DFT results

1. molybdenum diarsenide (C2/m, no. 12): DFT-PBEsol DOS within ~0.2 eV of E_F 0.347 states/eV per atom
2. B2 TiZn (110), 8.8 Å thin film: DFT-PBEsol workfunction 4.63 eV
3. InGa₃N₄ (010) (Cm, no. 8), 4.9 Å thin film: HSE06@PBE conduction band minimum below the vacuum level 4.28 eV
4. TaTi₃Ge₂Si₆ (C2, no. 5): DFT-PBEsol (remark: doubtful: it includes the strain energy of another functional's geometry) mixing energy relative to Ti₂GeSi₃ and Ta₂GeSi₃ in the C2 structure -16.25 meV per atom